Computed values

Q: What does PBE0-D3(BJ)/SMD//B3LYP-D4 give for the aqueous cleavage of the Si-Si bond of Si(OSiH3)3-SiH3 (a cluster model of silicon under its native oxide) by HF (3 extra explicit H2O, [etchant] = 1 M, associative pathway) (remark: this method missed its lab check; the change with temperature is unreliable)?
A: The lg(k/s⁻¹) per bond from Eyring theory at 80 °C and c(etchant) = 1 mol/L is -4.3.

Q: What does r2SCAN-D4//ωB97X-D3(BJ) give for the gas-phase dissociative electron attachment e⁻ + RhCp(PH3) → Rh(PH3)⁻ + Cp (remark: not checked against measurements; a ground state's spin is unsure)?
A: The Eth (thermochemical, 0 K) is 2.53 eV.

Q: What does DLPNO-CCSD(T)/CBS//B3LYP-D4 plus ωB97M-V/SMD solvation give for the wet-etch reaction in which aqueous F⁻ breaks the Si-H bond of a Si(GeH₃)(OH)₂-H cluster modeling SiGe (3 extra explicit H2O, [etchant] = 1 M, associative pathway) (remark: this method missed its lab check)?
A: The Gibbs energy ΔG of the post-reactive complex relative to the reactants at infinite separation (25 °C) is -65.1 kJ mol⁻¹.

Task: estimate the HSE06-D3(BJ)//r2SCAN+rVV10 result for the reaction OH* + phenol → OPh* + H2O on amorphous Al₂O₃ surface with an OH density of 7.2 nm⁻² (A = 1.11 nm² per cell) (remark: not checked against measurements; one patch of a glass that a learned potential made; other bonds change too; the slab has a lower form).
Answer: reaction energy to the fully separated products, referenced to the separated reactants -0.72 eV and E_des of the gaseous product 0.04 eV

Q: What does DFT-r2SCAN give for a Ga atom (bonded to 4 O at 1.83 to 1.98 Å) in reduced-density amorphous InGaZnO₄ (ρ = 5.53 g cm⁻³) (non-defective cell, melt-quench realization 6) (remark: such values missed their lab check; a learned potential made the glass)?
A: The C_Q (e²qQ/h) of ⁷¹Ga is 21.3 MHz and the asymmetry parameter of the nuclear quadrupole interaction is 0.60.

Q: What does HSE06 ΔSCF on r2SCAN+rVV10 geometries give for a Cl atom (bonded to Mo; one of 4 alike) of intact adsorbed MoOCl4 on α-cristobalite SiO2(101) with 4.9 single silanols per nm² (coverage 0.61 per nm²) (remark: not checked against measurements)?
A: The Cl 2p3/2 core-level shift with respect to Mo-bound Cl in gaseous MoOCl₄ is -1.06 eV.

Q: What does B3LYP-D4/C-PCM give for Zr-N scission by HF₂⁻ at an oxidized Zr nitride surface (aqueous, cluster model Zr(OH)₃-NHZr(OH)₃) (plus 3 explicit H2O, etchant conc. 1 M, route beginning with attachment of the incoming group to the metal) (remark: this method missed its lab check; rough, as its top isn't a saddle; the metal has fewer neighbors than in many solids, so may react far more easily than its film; the metal may hold too few waters; ωB97M-V's barriers on metals are below measured ones; forms with a further bridge, which can be much lower, were left out)?
A: The ΔG at 25 °C from the lower to the upper of the two points defining the ωB97M-V barrier is 58.1 kJ mol⁻¹.

Task: estimate the r2SCAN+rVV10 result for AlN (wurtzite), Sc content 16.7% of cation sites (film orientation (0001), biaxial strain +3%, one Al₄₀Sc₈N₄₈ SQS, switching path: uniform, via layered hexagonal) (remark: not checked against measurements).
Answer: polarization switching barrier 134.7 meV per formula unit and energy offset of the reversed-polarization state from the starting state, without dopant migration 0.6 meV per formula unit

Q: What does optB88-vdW on rev-vdW-DF2 geometries give for an ordered monolayer of C6H6O (R-OH → RO* + ½ H2, R = phenyl) on clean Cu(111) single-crystal surface (molecules packed at 5.21 per nm², 2 to a cell) (remark: not checked against measurements)?
A: The grafting energy per molecule from the vapour onto the ungrafted surface (favourable when negative) is -0.57 eV.

Q: What does harmonic transition-state theory on r2SCAN+rVV10//rev-vdW-DF2 give for the elementary step Al(CH₃CH(CH₂)CH₃)3* + CoCl₂* → Al(CH₃CH(CH₂)CH₃)3Cl* + CoCl* on CoAl(110) with mixed Al/Co termination (remark: the same calculation in rev-vdW-DF2 missed its lab check on barriers; the energy of spin polarization is rev-vdW-DF2's; the program warned about an electronic state; may be too high, as its change with spin is borrowed; only an estimate, as no saddle converged; the slab's lower magnetic state isn't used)?
A: The log₁₀(k1/s⁻¹), forward step, per site with θ = 1 for each adsorbed reactant, T = 200 °C is 10.5, the log₁₀(k1/s⁻¹), forward step, per site with θ = 1 for each adsorbed reactant, T = 300 °C is 10.8, the log₁₀(k1/s⁻¹), forward step, per site with θ = 1 for each adsorbed reactant, T = 400 °C is 11.0 and the log10 of the reverse rate constant in s⁻¹ at 300 °C, per site at unit coverages is 12.7.

Task: estimate the r2SCAN+rVV10 on r2SCAN geometries result for an excess Cu atom in non-crystalline Sc₂O₃ (in charge state +1, mean value across supercells) (remark: not checked against measurements; a learned potential made the glass).
Answer: Em (10 Å, from lowest-energy site) 1.51 eV

Q: What does ωB97M-V//ωB97X-D3(BJ) give for the gas-phase dissociation Sc(MeCp) → Sc + MeCp (remark: not checked against measurements)?
A: The ΔE_diss(0 K) is 3.31 eV.

Q: What does DFT-r2SCAN give for the S atom occupying a grain-boundary interstice in hcp Ru, asymmetric 70° boundary, (10 6̄ 4̄ 1)/(8 6̄ 2̄ 9̄) (site 69 of 76, sorted from most to least stable with an ML potential, 0.99 solute atoms nm⁻²) (remark: not checked against measurements)?
A: The solute segregation energy with respect to the most stable solute site in bulk Ru (negative for attraction) is 0.04 eV.

Q: What does ωB97M-V//ωB97X-D3(BJ) give for the gas-phase dissociation InMe(dmp)⁻ → In(dmp) + CH3⁻ (dmp: 3-dimethylaminopropyl) (remark: not checked against measurements)?
A: The E_diss at 0 K is 2.10 eV.

Task: estimate the CCSD(T)//ωB97X-D3(BJ) result for gaseous ZnMe(NMe2) (name: (dimethylamido)(methyl)zinc) (remark: not checked against measurements; a structure keeps a stray imaginary mode).
Answer: IP_ad 7.44 eV

Task: estimate the ωB97M-V//ωB97X-D3(BJ) result for gaseous IrHCl2⁺ (quartet, cation of: dichlorohydridoiridium) (remark: the doublet is spin-contaminated, so the true gap may differ much).
Answer: E_elec(S = 1/2) − E_elec(S = 3/2) 0.17 eV